Formula & Space group & System & Theory & Remark & Result & expt. \\
\hline
LuN & Fm-3m & temperature: 300 & PET-MAD, anharmonic (SCPH), on a structure that the potential relaxed and DFT didn't & - & degree of anharmonicity σ at room temperature from SCPH with a machine-learning interatomic potential, neglecting zero-point vibrations 0.14 & - \\
ScNb3O9 & P2_1/m & - & r²SCAN & - & r2SCAN Boltzmann-transport lattice thermal conductivity κ_l along the best-conducting direction at room temperature 4.37 W/m·K & - \\
Mn5C2 & C2/c & - & r²SCAN & - & maximum local moment m_max 3.01 μB; μ_0M 0.20 T; absolute DOS spin polarization at E_F 13 %; energy gain of the FM state over the most stable alternative spin configuration -97 meV per magnetic atom & - \\
chalcopyrite silver gallium disulfide & I-42d & temperature: 300 & Boltzmann equation in the hybrid HSE06 & - & average κ_L at room temperature (HSE06, BTE) 1.49 W/m·K; phonon thermal conductivity κ_ph in the direction where it is lowest, from the Boltzmann equation with HSE06 at room temperature 1.37 W/m·K; κ_ph anisotropy ratio (max/min, 300 K, HSE06-BTE) 1.12; average phonon broadening relative to mode frequency at room temperature from the BTE with the HSE06 hybrid functional 3.50 %; κ_C/(κ_P + κ_C) at room temperature (phonon BTE, HSE06) 8.00 % & thermal conductivity 1.4 W/(m K) (chalcopyrite) \\
Nb3C2 & R-3m & spin-orbit: if heavy & r²SCAN & - & minimum over directions of the phonon-limited resistivity ρ at room temperature (r2SCAN, with SOC correction if any) 13.93 micro-ohm cm; ρ_max/ρ_min over directions (r2SCAN, SOC-corrected where applicable) 1.38; r2SCAN Ziman electron-phonon resistivity at 77 K, SOC-corrected where applicable 1.47 micro-ohm cm; temperature coefficient of the phonon-limited resistivity at room temperature 0.451 % per K; Drude momentum relaxation time of electrons at room temperature in r2SCAN, with any spin-orbit coupling correction included 10.8 fs; unscreened free-carrier plasma energy (r2SCAN meta-GGA, any SOC correction included) 5.14 eV & - \\
HfMo2O6 & P4_2/mnm & - & r²SCAN & - & volumetric mass density 7.29 g/cc; signed distance to the hull of all other phases (positive above) 115 meV/atom; cohesive energy of the solid 6.41 eV atom⁻¹; N(E_F) 0.24 per eV per atom & - \\
K2SnP2 & Ibam & - & r²SCAN+rVV10 & - & net spin moment 0.00 Bohr magnetons per atom & - \\
Nd2NiO4 & Cmce & - & r²SCAN+U & - & bulk modulus K 154 GPa & - \\
stannite Cu2CdSiTe4 & - & - & an optimally tuned hybrid (PBE-based) & - & tuned fraction of short-range exact exchange 31.3 %; second central moment of the Wannier function used in the tuning procedure 3.53 Å² & - \\
YSb3Te6 & P2_1/m & - & r²SCAN+D4 & - & volumetric mass density 6.03 g/cc; signed distance to the hull of all other phases (positive above) 38 meV/atom & - \\
Ag2Au3Zn3 & Immm & (1 1 4)-oriented surface & GGA-PBEsol & - & electron work function 4.84 eV & - \\
Dy2TeS2 & Immm & - & HSE & without LO-TO splitting & highest Γ-point phonon frequency 304 cm^-1 & - \\